Simulation summary

Formula; System; Method; Remark; Common logarithm of the transition-state theory (TST) rate per bond per second in 1 molar etchant at 80 °C; Common logarithm of the transition-state theory (TST) rate per bond per second in 1 molar etchant at 160 °C
aqueous cleavage of the Si-O bond of Si(OH)2-O in the ring Si(OH)2O(Si(OH)2O)2 (a cluster model of strained SiO2) by acid hydrolysis with H3O⁺; with 3 extra explicit water molecules and 1 M etchant, via an associative route; r2SCAN-D4/SMD//B3LYP-D4; "this method missed its lab check; the change with temperature is unreliable; probably too high, as the hydronium must stay beside the bond"; -1.7; -1.0